Simulation summary

compound, space group, theory, result
Pb2ZrO6, P42/mnm, HSE06, calculated band gap 2.2 eV
Hg3Re4Nb4Ti4, "I4/mmm, #139", r2SCAN, shear modulus 73 GPa; Young's modulus 191 GPa
CdPtO2(OH)2, C2/m, r2SCAN+rVV10, bulk modulus 118 GPa
hafnium(II) chloride, "R3m, #160", r2SCAN+rVV10, exfoliation energy 17.3 meV/Å²
TaAlAgLaO6, "P4/nmm, #129", DD-r2SCANH with spin-orbit coupling, excess of the least direct gap over the band gap by DD-r2SCANH 0.12 eV
Ga3Zn2Co3, "C2/m, #12", r2SCAN+rVV10, formation energy -0.1 eV/atom
Rh3RuO6, R3, r2SCAN, volume 11 Å³/atom
CdAgHf4Mg2Na2B10, "P3m1, #156", r2SCAN, formation energy -0.6 eV/atom